HgMnTe<sub>3</sub>O<sub>12</sub> (P2), (001) surface plane, on: cation
functional: r2SCAN+U
adsorption energy of H2O on a metal or metalloid ion: -1.07 eV
adsorption energy of NH3 on a metal or metalloid ion: -1.86 eV
adsorption energy of H2O on a metal or metalloid ion less that of NH3: 0.79 eV

Rb8Pd3PtGe4O16 (P-4)
functional: r2SCAN
volume: 21.1 Å³/atom

Ca6HgI12 (R-3)
functional: r2SCAN
volume: 43.7 Å³/atom

Mo4Be3B5 (P63/mmc)
functional: LDA
density: 7.30 g/cm³
energy above competing phases: 31 meV/atom
states at Fermi level: 0.29 per eV per atom